First-principles data

We ran BLYP on Pd3Pt3Si2 (space group Pmmm, orthorhombic) (cell parameters taken from Pd3Ni3Si2) and found that its DOS within ~0.2 eV of E_F is 0.265 states/eV per atom. When RbLaTiNbO6 (space group F-43m, cubic) (cell parameters taken from KLaTiNbO6) is calculated with DFT (r2SCAN), the DOS within ~0.2 eV of E_F is 0.209 states/eV per atom. We ran r²SCAN+rVV10 on Ni3Ru4 (space group C2/m, monoclinic) and found that its DOS within ~0.2 eV of E_F is 1.064 states/eV per atom. We ran DFT (LDA) on antiperovskite Cr3GaN (space group Pm-3m, cubic) (+2% (001) biaxial strain, out-of-plane dimension fixed) and found that its DOS within ~0.2 eV of E_F is 1.043 states/eV per atom. When V2ZrSnH2 (space group Pmm2, orthorhombic) is calculated with DFT (r2SCAN), the DOS within ~0.2 eV of E_F is 0.393 states/eV per atom. We ran DFT (PBEsol) on CdZn3 (space group Pmm2, orthorhombic) (uniaxial [010] strain of +0.8%) (remark: doubtful: it relaxed to a cell whose proportions differ from the given one's by over 8%) and found that its DOS within ~0.2 eV of E_F is 0.225 states/eV per atom, its mean magnitude of the group velocity on the Fermi surface is 9.841 10⁵ m/s, its E_strained − E_unstrained is 0.053 meV/atom and its σ_uniaxial (tensile > 0) is 0.112 GPa. We ran DFT (PBEsol) on niobium monophosphide (space group Fm-3m, cubic) and found that its DOS within ~0.2 eV of E_F is 0.722 states/eV per atom, its mean magnitude of the group velocity on the Fermi surface is 6.793 10⁵ m/s and its ΔE (vs. I41md phase) is 410.4 meV/atom. We ran DFT (PBE) on LuIn2Al (space group P4/mmm) (on the lattice of LuIn2Ga) (remark: doubtful: the k-mesh, or the interpolation on it, may be too coarse) and found that its DOS within ~0.2 eV of E_F is 0.456 states/eV per atom and its mean magnitude of the group velocity on the Fermi surface is 6.580 10⁵ m/s. We ran optB88-vdW on PtPdTe2S2 (space group Pm) (-1.6% biaxial strain in the (001) plane) and found that its DOS within ~0.2 eV of E_F is 0.203 states/eV per atom, its E_strained − E_unstrained is 0.415 meV/atom and its average in-plane stress (σ_xx + σ_yy)/2 (tensile > 0) is -0.549 GPa. When TiNbAl2 (space group Fm-3m, cubic) is calculated with DFT (PBEsol), the DOS within ~0.2 eV of E_F is 1.012 states/eV per atom, the mean magnitude of the group velocity on the Fermi surface is 3.290 10⁵ m/s, the isotropically averaged Drude plasma energy is 4.604 eV and the direction-averaged ρλ is 9.312 10⁻¹⁶ Ω m². When epsilon-Ag3Sn (space group Pmmn, orthorhombic) (+2.4% biaxial strain parallel to (001)) is calculated with DFT (PBEsol) (remark: doubtful: the k-mesh, or the interpolation on it, may be too coarse), the DOS within ~0.2 eV of E_F is 0.240 states/eV per atom. We ran DFT (PBEsol) on Re3B (space group Cmcm, orthorhombic) (10 GPa) and found that its DOS within ~0.2 eV of E_F is 0.532 states/eV per atom.